DFT results

ZrCu4Ag [F-43m]
functional: DFT (PBEsol)
compression modulus: 158 GPa

LaTh [P4/mmm]
functional: r2SCAN+rVV10
compression modulus: 38 GPa

InAlS3 [P6_1]
functional: r2SCAN+rVV10
compression modulus: 36 GPa

Na2Se2 [P63/mmc]
functional: r2SCAN+rVV10
compression modulus: 27 GPa

RbAgPS3 [C2/m]
functional: DFT (r2SCAN)
compression modulus: 17 GPa

2H-BaNiO3 [P63/mmc]
functional: r2SCAN+U
compression modulus: 99 GPa

La3Pt4In7 [C2/m]
functional: DFT (r2SCAN)
compression modulus: 93 GPa

KAlO2 [Fd-3m]
functional: DFT (r2SCAN)
compression modulus: 100 GPa

ZrGeO4 [I41/amd]
functional: DFT (r2SCAN)
compression modulus: 212 GPa
lab value: ZrGeO4 (I41/a): bulk modulus = 238 GPa

A15 Nb3Pt
functional: DFT (r2SCAN)
compression modulus: 216 GPa

IrAl3 [P6_3/mmc]
functional: DFT (r2SCAN)
compression modulus: 165 GPa

In2GeS4 [C2/m]
functional: DFT (r2SCAN)
compression modulus: 58 GPa

Li2Sr3Nb4O13 [I4/mmm]
functional: r2SCAN+rVV10
compression modulus: 135 GPa

YPdAg [Cmcm]
functional: r2SCAN+rVV10
compression modulus: 101 GPa

PaN [Fm-3m]
functional: r2SCAN+rVV10
compression modulus: 240 GPa

Tm5Pt2 [C2/c]
functional: r2SCAN+rVV10
compression modulus: 74 GPa

palmierite-type Ba3(PO4)2
functional: r2SCAN+rVV10
compression modulus: 87 GPa

CaMgSiO4 olivine
functional: DFT (r2SCAN)
compression modulus: 111 GPa
lab value: bulk modulus = 113 GPa (olivine, single crystal, 300 K, isothermal, K' fixed at 4, natural sample with minor Fe, high-pressure X-ray diffraction)

KCeAuS3 [Cmcm]
functional: r2SCAN+rVV10
compression modulus: 36 GPa

BaTe2 [I4/mcm]
functional: DFT (r2SCAN)
compression modulus: 31 GPa

Ti4Os5Al [P4/mmm]
functional: DFT (r2SCAN)
compression modulus: 262 GPa

Y6Ir2O [P2_1/c]
functional: DFT (r2SCAN)
compression modulus: 76 GPa

RhIn2Si2 [C2/m]
functional: DFT (r2SCAN)
compression modulus: 98 GPa

B2 AuCd
functional: DFT (r2SCAN)
compression modulus: 107 GPa